| Compound | Symmetry | Case | Theory | Result |
|---|---|---|---|---|
| Ga9Li7S16 | P1 | - | r2SCAN+rVV10 | mean atomic volume 20.2 Å³/atom |
| U2ZrO4Cl8 | P-1 | (001) surface | DFT-r2SCAN | ionisation energy I at the semilocal level 7.85 eV; electron affinity (semilocal DFT) 6.40 eV |